DFT results

| formula | space group | case | functional | remark | result |
|---|---|---|---|---|---|
| HfTe6 | C2/m | - | r²SCAN+D4 | - | ρ_calc 6.73 g/cm3; ΔE vs. competing phases 4 meV per atom; D(EF) 0.01 per eV per atom |
| Lu3CuSiSe7 | P63 | (10-10)-oriented surface | r2SCAN meta-GGA | - | surface energy σ 0.5 J m⁻² |
| AgBe4VO7 | P63mc | - | r2SCAN meta-GGA | - | net magnetization 0.0 μB per atom |
| HfTi2TaNbC5 | Imm2 | - | r2SCAN meta-GGA | - | atomic volume 11 Å3/atom |
| KLiAgAsSe2S2 | C2 | - | r²SCAN with spin-orbit coupling | - | r²SCAN spin-splitting energy ΔE at the CBM 0.000 meV; r2SCAN k-linear spin-splitting coefficient at the CBM 0.10 eV Å; Rashba-like share of the spin pattern at the bottom of the conduction band (r2SCAN meta-GGA) 55 %; r²SCAN single-axis weight of the spin polarisation at the bottom of the conduction band 99 %; r2SCAN overall share of conduction-band-edge spins along a single axis 99 %; valley splitting at the valence band maximum (r2SCAN) 0.000 meV |
| BiAlTeO6 | P-31c | - | HSEsol | - | computed minimum direct energy gap 4.10 eV; computed band gap with SOC 3.33 eV; ρ_calc 6.98 g/cm3; ΔE vs. competing phases -10 meV per atom |
| tricalcium tellurate | R-3 | - | DFT (PBEsol) | - | ρ_calc 4.09 g/cm3; ΔE vs. competing phases -74 meV per atom |
| BiCu2O4 | I41/a | (101)-oriented surface | r²SCAN+U+rVV10 | may be polar | surface energy σ 1.3 J m⁻² |
| CuAlSi2P4 | I-4 | - | r²SCAN+rVV10 | - | bulk modulus B0 105 GPa |
| K2ZnB2O5 | C2/c | - | r2SCAN meta-GGA | - | ρ_calc 2.92 g/cm3; ΔE vs. competing phases 19 meV per atom; cohesive energy 5.23 eV per atom |
| Y3Ir2In3 | P-62m | - | r2SCAN meta-GGA | - | net magnetization 0.0 μB per atom |
| Hf4O2N3 | R-3m | - | r2SCAN meta-GGA | - | atomic volume 12 Å3/atom |